Calculated properties

## Si3H8 adsorbed on Si-terminated PtSi(011) (axes b < a < c) precovered with 3.8 CH3 per nm², in-plane cell area 1.58 nm²
r2SCAN+rVV10//rev-vdW-DF2 results
remark: the same calculation in rev-vdW-DF2 missed its lab check on clean surfaces
adsorption energy (negative if bound): -0.55 eV
change in adsorption energy from the clean surface (positive if weaker): -0.03 eV

## Si–Ge bond oxidation in Si(GeH3)(OH)2-GeH3 (SiGe cluster model) by aqueous H2O2, 1 further explicit water, etchant at 1 mol/L, an alternative to the lowest path found, one-step oxidation
ωB97M-V/C-PCM//B3LYP-D4 results
remark: this method missed its lab check; ωB97M-V's barriers for Ge and SiGe are far above those from measured etch rates
Gibbs energy barrier at 25 °C (largest rise from the reactants or any minimum reached first): 118.9 kJ/mol

## amorphous In-Ga-Zn oxide (In:Ga:Zn = 10:1:1), O atom (bonded to 3 In and 1 Zn; 3.13 Å from the defect) at interstitial H (charge -1; as H on metal; nearest metals In at 1.8 Å, Zn at 2.2 Å, In at 2.8 Å, In at 3.2 Å and In at 3.2 Å)
HSE06 on r2SCAN geometries results
remark: such values missed their lab check; a learned potential made the glass; usually not the lowest form at this charge; includes a lasting rearrangement of the glass
quadrupole coupling C_Q of ¹⁷O: 2.97 MHz

## gas-phase proton-transfer reaction AlH(CH3)I + HI → AlHI2 + CH4
r2SCAN-D4//ωB97X-D3(BJ) results
reaction enthalpy at 298 K: -143.5 kJ/mol

## a-HfO2 functionalized with OH at 6.7 groups/nm², surface Hf atom (bonded to 7 O; 3.1 Å below the adsorbate-free surface's top heavy atom) beside intact adsorbed TiF4, adsorbate coverage of 0.84 per nm²
r2SCAN+rVV10 results
remark: one small patch, and a learned potential made the glass; partly dissociated, with a bond stretched by over 18%; a bond of the surface opens
shortest bond length Hf-O: 2.07 Å
longest bond length Hf-O: 2.23 Å

## initially adsorbate-free Mo(100) slab with Cl added at an areal density of 1.3 nm⁻², recoil ejection of MoCl from the surface, recoil of 8.232 eV along the outward normal given to the entire MoCl group with the ligands it shares with neighbours, 9 Mo–Mo and 1 Cl–Mo surface bonds, Mo 2.11 Å beneath the top atom, cell area 0.79 nm², 0 K, one trajectory
r2SCAN molecular dynamics results
force pulling the MoCl back (at 15.9 fs): 3.97 eV/Å
force pulling the MoCl back (at 33.59 fs): 2.94 eV/Å
force pulling the MoCl back (at 53.54 fs): 2.27 eV/Å
force pulling the MoCl back (at 76.5 fs): 1.76 eV/Å
force pulling the MoCl back (at 101.5 fs): 1.47 eV/Å
force pulling the MoCl back (at 131 fs): 1.24 eV/Å

## carbon (C) (space group Fd-3m), substitutional chromium (Cr(C)), energetically preferred configuration in each charge state
hybrid DFT (HSE06) results
transition level above the valence band top at a hydrostatic volume change of -1.5% (0/-1): 4.120 eV
transition level above the valence band top at a hydrostatic volume change of +1.5% (0/-1): 4.096 eV
transition level above the valence band top at -2% biaxial strain in the (001) plane in the most favourable orientation (0/-1): 3.883 eV
transition level above the valence band top at +2% biaxial strain in the (001) plane in the most favourable orientation (0/-1): 3.753 eV
transition level above the valence band top at -1% strain under uniaxial stress along [110] in the most favourable orientation (0/-1): 4.038 eV
transition level above the valence band top at +1% strain under uniaxial stress along [110] in the most favourable orientation (0/-1): 4.025 eV

## interstitial H atom near the interface of a GeO2 layer on Ge(001), 0.1 Å into the Ge from interface 2, bonded to 1 O at charge +1, bonded to 1 O at charge -1
TASK results
remark: one site in one model; the H stays a proton, with its electrons on the stack's own atoms; the same calculation in HSE06 missed its lab check
transition level above valence band of Ge (+1/-1): 0.35 eV

## a-Hf0.5Zr0.5O2 on a-SiO2, O atom (bonded to 3 Zr at 2.02 to 2.12 Å; 2.8 Å from the defect's centre; 5.6 Å into the amorphous Hf0.5Zr0.5O2 from the interface) at interstitial H (charge -1; 3.0 Å into the amorphous Hf0.5Zr0.5O2 from the interface) in a stack
r2SCAN ΔSCF on HSE06 geometries results
remark: atoms' shifts narrowly missed their lab check; one small model of the interface
core-level O 1s binding-energy shift (relative to the mean line inside the amorphous Hf0.5Zr0.5O2 without the defect): -0.56 eV

## In-Ga-O in the amorphous phase (In:Ga at. ratio 2:1), H atom (of a hydroxyl; nearest O at 1.003 and 1.64 Å; its O has Ga at 1.89 Å (which has 4 O), In at 2.33 Å (6 O), In at 2.35 Å (6 O)) at interstitial H (charge +1; as a hydroxyl; nearest metals Ga at 2.3 Å, In at 2.4 Å, Ga at 2.6 Å, In at 3.0 Å and In at 3.4 Å)
LAK on r2SCAN geometries results
remark: such values missed their lab check, which had only other elements; a learned potential made the glass
quadrupole coupling C_Q of ²H: 0.187 MHz
field-gradient asymmetry η: 0.16

## Sb diffusion along the Σ11 (113)[1-10] symmetric tilt grain boundary in fcc Rh
RPBE results
remark: the same calculation in r2SCAN missed its lab check
activation energy including any defect formation (along [1-10]): 2.04 eV
activation energy including any defect formation (along [33-2]): 2.82 eV
activation energy in the easiest direction minus the bulk's: -1.07 eV
activation energy in the easiest direction minus the bulk's, plus the segregation energy: -1.37 eV

## bare anatase TiO2(101) slab, ordered monolayer of the phosphonic acid C12H24F3O3P (R-PO(OH)2 → RPO3H* + H*, R = 12,12,12-trifluorododecyl, H* on a surface anion), coverage 2.58 molecules nm⁻², 1 per surface cell
optB88-vdW on rev-vdW-DF2 geometries results
remark: this kind of calculation missed its lab check; such changes were mostly too negative
change in work function on coating (the step in the vacuum level, with no band bending): -1.13 eV

## bare CoSi2(111), ending in a Si-Co-Si trilayer, ordered monolayer of the carboxylic acid C9H18O2 (R-COOH → RCOO* + ½ H2, R = octyl), coverage 5.47 molecules nm⁻², 2 per surface cell
BEEF-vdW on rev-vdW-DF2 geometries results
remark: not checked against measurements; includes a rearrangement of the surface
reaction energy per molecule (from the uncoated surface and the gas, negative if favourable): -0.38 eV

## InCl3 + Al(N(CH3)2)3 → In(N(CH3)2)Cl2 + Al(N(CH3)2)2Cl (ligand exchange, gas phase)
collision-limit rate theory on ωB97M-V//ωB97X-D3(BJ) results
remark: not checked against measurements; no saddle was found, and the real rate may be far lower; the pair may be trapped as a complex
log10 of an upper bound on the reaction probability per collision (100 °C, high-pressure limit): -0.1
log10 of an upper bound on the reaction probability per collision (200 °C, high-pressure limit): -0.1
log10 of an upper bound on the reaction probability per collision (300 °C, high-pressure limit): -0.1
log10 of an upper bound on the reaction probability per collision (400 °C, high-pressure limit): -0.1

## sodium-doped ZnSe (F-43m) with a dopant concentration of 6.9×10²⁰ atoms/cm³ (3.12% of the zinc replaced), periodic charge-neutral doping, pristine r2SCAN lattice constants, SOC not included
TASK on r2SCAN geometries results
remark: not checked against measurements
number of free holes per dopant: 1

## In-Ga-Zn oxide (amorphous, 3:2:1 metal atomic ratio), O atom (bonded to 2 In and 1 Ga; 3.62 Å from the defect) at an O vacancy holding two H (charge 0; as two H on metals; the missing O was bonded to 2 In, 1 Ga and 1 Zn; nearest metals Zn at 1.7 Å, Ga at 2.0 Å, In at 2.8 Å, In at 2.8 Å and In at 3.2 Å)
LAK on r2SCAN geometries results
remark: such values missed their lab check; a learned potential made the glass; includes a lasting rearrangement of the glass
quadrupole coupling C_Q of ¹⁷O: 4.88 MHz